Computed values

Formula, Space group, System, Functional, Remark, Result
dissociation of adsorbed CH2CHCHC into adsorbed CHCHCHC and H on the Al/Rh-terminated RhAl(110) surface, -, -, RPBE//rev-vdW-DF2, not checked against measurements, ΔE_rxn (species adsorbed separately) 0.06 eV
cobalt disilicide(331), #225, outer planes as cut: Co/Si/Si/Co at depths of 0.0/0.3/0.9/1.2 Å, r2SCAN+rVV10//rev-vdW-DF2, not checked against measurements, surface energy γ (at mid-range chemical potentials) 2.8 J/m^2
initially unpassivated nickel (100) surface with hydrogen adsorbed to an areal density of 8.3 atoms/nm², -, "removal of one surface atom as Ni(g), 0.96 nm² cell", r2SCAN+rVV10, not checked against measurements; an upper bound, "removal energy at the easiest site found, with any ligands taken from the surface 5.44 eV"
free pair of neutral silver and iridium atoms, -, "lowest electronic state found, head-on collision, by centre-of-mass energy", scalar-relativistic PBE0, not checked against measurements, distance of closest approach at 300 eV 0.975 Å; distance of closest approach at 1000 eV 0.740 Å; distance of closest approach at 3000 eV 0.545 Å
activated complex in the gas-phase reaction between Si(OCH3)3(CH2CH2CH3) and Si(O)(OSiH3)3 yielding Si(OCH3)3(CH2CH2CH2) and Si(OH)(OSiH3)3, -, "doublet path; second reactant: a molecular model of a non-bridging oxygen, which is an Si-O radical; surface modeled: silica", ωB97X-D3(BJ), -, length of the breaking C–H bond 1.15 Å; Mayer bond order for the C-H bond being cleaved 0.80; forming O–H bond length 1.53 Å; Mayer bond order of the incipient O···H bond 0.17
baddeleyite-type hafnia, -, "point defect In_Hf, net spin 1 μB at charge 0 and 0 μB at charge -1", DD-r2SCAN, the same atoms are lower as another defect; the host also self-traps holes; such values missed their lab check, "vertical valence-band-to-defect transition energy, initial charge 0 2.53 eV"
amorphous Ga2O3, -, "Ga atom (bonded to 5 O at 1.90 to 1.97 Å), defect-free, quenched sample 1", r²SCAN, such values missed their lab check; a learned potential made the glass, ⁷¹Ga quadrupole coupling constant (C_Q) -11.9 MHz; quadrupole asymmetry parameter η 0.50
the transition state of the gas-phase silylation MoBr4 + SiH4 → Mo(SiH3)Br3 + HBr, -, triplet path, ωB97X-D3(BJ), -, forming H–Br bond length 1.65 Å; Mayer bond order of the incipient H···Br bond 0.47
clean (110)-oriented NiAl surface, -, "C atom (bonded to H, N and 2 C; one of 2 alike) of intact adsorbed SiH3(NiPr2), coverage 1.08 per nm²", r2SCAN on r2SCAN+rVV10 geometries, "partly dissociated, with a bond stretched by over 18%; the hole is probably overscreened in this small cell", "Bader atomic charge q(C) in the core-hole final state, hole charge counted -0.71 e; adsorbate Bader electron gain in the core-hole state (overstates charge transfer) 0.46"
In2O3 (amorphous), -, "In atom (bonded to 5 O; 3.07 Å from the defect) at interstitial H (charge -1; as H on metal; nearest metals In at 1.7 Å, In at 2.0 Å, In at 3.0 Å, In at 3.1 Å and In at 3.1 Å)", r²SCAN, "such values missed their lab check, which had only other elements; a learned potential made the glass; usually not the lowest form at this charge; includes a lasting rearrangement of the glass; the sign means little, as η is near 1", ¹¹⁵In C_Q -224 MHz; quadrupole asymmetry parameter η 0.93
beta-Si3N4, P63/m, "As on N's site, charge +1, spin 1/2, on the N site with 3 Si at a mean 1.73 Å, about C3h symmetry, nucleus: Si with 4 N at 1.73 to 1.77 Å, 3.38 Å from the atom with the most spin, mean of 6 alike", HSE, this charge is never the stable one, Voronoi spin population of the atom 0.001 electrons; Np↑ − Np↓ in the atom's PAW sphere -0.001 electrons
amorphous HfO2 on an amorphous In2O3 substrate, -, Hf atom (bonded to 5 O at 1.90 to 2.14 Å; 5.7 Å into the amorphous HfO2 from the interface) in a stack, HSE06 ΔSCF, atoms' shifts narrowly missed their lab check; one small model of the interface; the frozen core made Hf's shifts 21% too large in test molecules, Hf 4f binding energy shift relative to the average inside the amorphous HfO2 -0.25 eV